Calculations on GaGeS3 in C2/m with r2SCAN+rVV10 yield an elastic modulus c11 of 32.0 GPa, an elastic modulus c12 of 10.1 GPa, an elastic modulus c13 of 10.1 GPa, an elastic modulus c22 of 157 GPa, an elastic modulus c23 of 13.4 GPa and an elastic modulus c33 of 29.8 GPa.
With r2SCAN shifted to the HSE06 gap with spin–orbit coupling, we obtain for Sr2ZnUO6 in P21/c a 589 nm refractive index for polarization 13° off the c-axis of 2.04, an index of refraction along b at a wavelength of 589 nm of 2.04 and a n (λ = 589 nm, E at 23° to a) of 2.05.
With r2SCAN, we obtain for V12PdSn3 in Pmmm a maximum local spin magnetic moment μ_spin within a sphere of 1.35 μ_B and an energy of the lowest competing magnetic order relative to the lowest altermagnetic order of -5.9 meV per magnetic atom.
With r2SCAN, we obtain for Na2Cd3O4 in C2/m a non-SOC r2SCAN band gap of 0.39 eV.